{"formula": "CuMn2Se4", "sg": "Fd-3m", "case": "spins up-up-down-down", "xc": "WC", "highest spin moment of any atom [μB]": 2.681, "ΔE vs. the calculation with initially parallel spins [meV per Mn atom]": 17.34}
{"formula": "IrC4N2H4Br2", "sg": "Cmmm", "xc": "DFT-LDA", "remark": "doubtful: a missing or small moment may come from starting with too little spin, or none", "density of states within about 0.4 eV of the Fermi energy [states/eV per atom]": 0.224}